Compound  Symmetry  Functional  Remark  Surface-to-bulk band gap ratio (semilocal DFT) [%]
lead iodide (PbI2)  Pnnm, no. 58  derived from a search for surface states (r2SCAN+rVV10)  may differ on a face or cut of like energy  95
Ag2Ga2Te3Se  C2  derived from a search for surface states (r2SCAN+rVV10)  may differ on a face or cut of like energy  100
Ga3PSe3  C2221  derived from a search for surface states (r2SCAN+rVV10)  -  99
X2 phase yttrium orthosilicate  -  derived from a search for surface states (r2SCAN)  may differ on a face or cut of like energy  87